{"compound": "Sc4TeSe3", "space_group": "Pm-3m", "method": "PBEsol", "energy of formation [eV/atom]": -1.50}
{"compound": "LaRuAsO", "space_group": "P4/nmm", "method": "HSE06", "remark": "doubtful: it includes the strain energy of another functional's geometry", "energy of formation [eV/atom]": -2.06}